Within r2SCAN+rVV10//rev-vdW-DF2, atomic Br adlayer on Si-terminated TaSi2(10-12) (slab cell with a surface area of 1.53 nm²) (remark: not checked against measurements) is found to have a mean reaction energy per adsorbate for forming the adlayer from Br2(g), at 0.7 nm⁻² of -2.11 eV, a mean reaction energy per adsorbate for forming the adlayer from Br2(g), at 2.6 nm⁻² of -2.13 eV, a mean reaction energy per adsorbate for forming the adlayer from Br2(g), at 3.9 nm⁻² of -2.10 eV, a mean reaction energy per adsorbate for forming the adlayer from Br2(g), at 5.2 nm⁻² of -2.07 eV and a mean reaction energy per adsorbate for forming the adlayer from Br2(g), at 6.5 nm⁻² of -1.97 eV.
Within RPBE on r2SCAN+rVV10 geometries, one Sn atom on free-standing pristine monolayer 1H-MoTe2 (remark: the same calculation in r2SCAN+rVV10 missed its lab check; a lower state that displaces an atom of the sheet isn't counted) is found to have a maximum binding energy over all sites, relative to the free atom (positive = bound) of 0.70 eV.
Within r2SCAN-D4/SMD//B3LYP-D4, the aqueous cleavage of the Si-As bond of Si(OH)3-AsH2 (a cluster model of arsenic-doped silicon) by water (associative mechanism in pure water, 3 extra explicit H2O, alternative to the lowest-energy path found) (remark: this method missed its lab check) is found to have a Gibbs free energy of activation ΔG‡ at 25 °C for the greatest climb from the reactants or any previously reached minimum of 64.8 kJ/mol.
the reaction Rh(EtCp)(chd)(g) + 35/2 H2(g) → Rh(s) + 13 CH4(g) (chd: 1,3-cyclohexadiene) was studied in rev-vdW-DF2 (remark: this method missed its lab check, putting depositions too far uphill), where its electronic reaction energy ΔEr equals -13.71 eV, its ΔG at 200 °C with each gas at 1 bar equals -8.89 eV, its ΔG at 300 °C with each gas at 1 bar equals -8.41 eV and its ΔG at 400 °C with each gas at 1 bar equals -7.87 eV.
the addition channel of the gas-phase RuOF4 + H2 reaction leading to RuH(OH)F4 was studied in PW6B95-D3(BJ)//ωB97X-D3(BJ) (ωB97X-V for some structures) (remark: not checked against measurements; spin-contaminated; a species has a lower, rearranged form), where its 298 K reaction enthalpy equals 55.6 kJ/mol.
An H atom (neighbours Ga at 1.76 Å (which has 5 O), In at 2.02 Å (5 O); nearest O at 2.46 and 2.56 Å) at an O vacancy holding one H (charge -1; as H on metal; the missing O was bonded to 2 In and 1 Ga; nearest metals Zn at 1.5 Å, In at 1.9 Å, Zn at 2.1 Å, Zn at 2.6 Å and Ga at 3.0 Å) in a-InGaZnO4 cooled at a rate of 270 × 10¹² K/s was studied in HSE06 on r2SCAN geometries (remark: such values missed their lab check, which had only other elements; a learned potential made the glass; metals trap two of the electrons, and in HSE06 such forms are almost never as stable as charge +1; includes a lasting rearrangement of the glass), where its ²H quadrupolar coupling constant (C_Q) equals 0.063 MHz and its quadrupolar asymmetry parameter ηQ equals 0.04.
the entrance-channel complex of the gas-phase PtCl2(CO) + CH3OH → PtH(CH3O)Cl2(CO) oxidative addition (in the singlet electronic state) was studied in ωB97X-D3(BJ), where its entropy difference ΔS vs. free reactants (298 K, 1 bar) equals -161.8 J/(mol K) and its Hirshfeld fragment charge (first reactant) equals -0.21 e.
the reaction TiCl3(OAc)(g) → TiCl3(g) + OAc(g) was studied in r2SCAN-D4//ωB97X-D3(BJ) (remark: not checked against measurements), where its bond dissociation energy (BDE) at 0 K equals 4.05 eV.